First-principles data

Co$_{2}$FeAl(100)/BaSnO$_{3}$(100)
functional: r²SCAN+rVV10 with HSE06 band edges
remark: this method failed a lab check: a barrier's change between two metals on one substrate
electron barrier: -0.296 eV
hole barrier: 2.88 eV

HfN(100)/SrO(100)
functional: r²SCAN+rVV10 with HSE06 band edges
remark: this method failed a lab check: a barrier's change between two metals on one substrate
electron barrier: -0.125 eV
hole barrier: 4.90 eV

ML GaSe contacted by NbS$_{2}$
functional: r²SCAN+rVV10 with HSE06 band edges
remark: this method failed a lab check: a barrier's change between two contacts, against spectra
electron barrier: 2.43 eV
hole barrier: 0.556 eV

ML MoTe$_{2}$ contacted by Cu$_{3}$Au(111)
functional: r²SCAN+rVV10 with HSE06 band edges
remark: this method failed a lab check: a barrier's change between two contacts, against spectra
electron barrier: 0.542 eV
hole barrier: 0.834 eV

film of La on SiGe(001)
functional: r²SCAN with HSE06 band edges
electron barrier: 0.471 eV
hole barrier: 0.564 eV

ML MoTe$_{2}$ contacted by Mg(0001)
functional: r²SCAN+rVV10 with HSE06 band edges
remark: this method failed a lab check: a barrier's change between two contacts, against spectra
electron barrier: 0.474 eV
hole barrier: 0.902 eV

NiB(010)/MgO(100), coincidence cell 2
functional: r²SCAN+rVV10 with HSE06 band edges
remark: this method failed a lab check: a barrier's change between two metals on one substrate
electron barrier: 4.28 eV
hole barrier: 2.41 eV

Ti$_{2}$AlN(0001)/GaSb(111)A, coincidence cell 2
functional: r²SCAN+rVV10 with HSE06 band edges
remark: this method failed a lab check: a barrier's change between two metals on one substrate
electron barrier: 0.500 eV
hole barrier: 0.114 eV

Pt(110)/ZnSe(110)
functional: r²SCAN+rVV10 with HSE06 band edges
remark: this method failed a lab check: a barrier's change between two metals on one substrate
electron barrier: 1.22 eV
hole barrier: 1.12 eV
experimental value: Pt on ZnSe: Schottky barrier for electrons 1.4 eV (300 K, n-type, highest reported value)

ZrSi2 on Si(110), with segregated Pt
functional: r²SCAN with HSE06 band edges
remark: this method failed a lab check: a barrier's change on adding atoms
electron barrier: 0.594 eV
hole barrier: 0.525 eV

film of NiGe on Ge(110)
functional: r²SCAN with HSE06 band edges
electron barrier: 0.566 eV
hole barrier: 0.0869 eV
experimental value: NiGe on Ge: Schottky barrier for electrons 0.5 eV (single crystal, (100) face, n-type, ideality factor 1.49, current-voltage), Schottky barrier for holes 0.49 eV (film, 298 K, sulfur-segregated interface, approximate, I-V thermionic emission)

Pm-3m LuMg(100) on Fm-3m MgS(100)
functional: r²SCAN+rVV10 with HSE06 band edges
remark: this method failed a lab check: a barrier's change between two metals on one substrate
electron barrier: 0.902 eV
hole barrier: 2.93 eV

Fm-3m LuS(100) on I4/mmm La2O2Te(102)
functional: r²SCAN+rVV10 with HSE06 band edges
remark: this method failed a lab check: a barrier's change between two metals on one substrate
electron barrier: 0.586 eV
hole barrier: 2.03 eV

CaAg(001)/BAs(110)
functional: r²SCAN+rVV10 with HSE06 band edges
remark: this method failed a lab check: a barrier's change between two metals on one substrate
electron barrier: 1.37 eV
hole barrier: 0.381 eV

monolayer WSSe (S side down) on TaS2
functional: r²SCAN+rVV10 with HSE06 band edges
remark: this method failed a lab check: a barrier's change between two contacts, against spectra
electron barrier: 1.79 eV
hole barrier: 0.140 eV

monolayer WSSe (Se side down) on Ta(111)
functional: r²SCAN+rVV10 with HSE06 band edges
remark: this method failed a lab check: a barrier's change between two contacts, against spectra
electron barrier: 0.757 eV
hole barrier: 1.17 eV

CrO$_{2}$(110)/cubic CdSe(110)
functional: r²SCAN+rVV10 with HSE06 band edges
remark: this method failed a lab check: a barrier's change between two metals on one substrate
electron barrier: 1.23 eV
hole barrier: 0.161 eV

hexagonal Co(10-11)/AlN(10-10)
functional: r²SCAN+rVV10 with HSE06 band edges
remark: this method failed a lab check: a barrier's change between two metals on one substrate
electron barrier: 2.74 eV
hole barrier: 2.90 eV

Al(100)/CdZnTe$_{2}$(100) [zincblende (110)], coincidence cell 3
functional: r²SCAN+rVV10 with HSE06 band edges
remark: this method failed a lab check: a barrier's change between two metals on one substrate
electron barrier: 0.698 eV
hole barrier: 0.831 eV

Ni2Si on In2AsP(110)
functional: r²SCAN with HSE06 band edges
remark: this method failed a lab check: a barrier's change between two contacts on one III–V crystal; this method failed a lab check: a barrier's change between two nitrides or other such compounds on Si or Ge
electron barrier: -0.129 eV
hole barrier: 0.880 eV

Pd$_{5}$B$_{2}$(201)/B(10-11), coincidence cell 2
functional: r²SCAN+rVV10 with HSE06 band edges
remark: this method failed a lab check: a barrier's change between two metals on one substrate
electron barrier: 1.71 eV
hole barrier: 0.341 eV

NbAs$_{2}$(20-1)/LiOH(001)
functional: r²SCAN+rVV10 with HSE06 band edges
remark: this method failed a lab check: a barrier's change between two metals on one substrate
electron barrier: 3.03 eV
hole barrier: 3.16 eV

film of CaSi on BeTe(110)
functional: r²SCAN with HSE06 band edges
remark: this method failed a lab check: a barrier's change between two contacts on one III–V crystal; this method failed a lab check: a barrier's change between two nitrides or other such compounds on Si or Ge
electron barrier: 1.79 eV
hole barrier: 0.620 eV

P63/mmc Pm(0001) on Fm-3m Li2O(111)
functional: r²SCAN+rVV10 with HSE06 band edges
remark: this method failed a lab check: a barrier's change between two metals on one substrate; 4f levels left out
electron barrier: 2.32 eV
hole barrier: 4.35 eV